{"compound": "alpha-Al2O3", "space_group": "R-3c", "system": "Mg on Al's site next to interstitial H, charge -1, spin 1/2, about C3 symmetry, nucleus: Al with 6 O at 1.86 to 1.98 Å, 2.77 Å from the atom with the most spin, mean of 3 alike", "method": "r2SCAN on HSE06 geometries", "remark": "this charge is never the stable one; the isotropic part lacks core polarization", "a_iso(²⁷Al) [MHz]": -2.77, "²⁷Al anisotropic hyperfine constant b (A∥ = a + 2b) [MHz]": 0.71}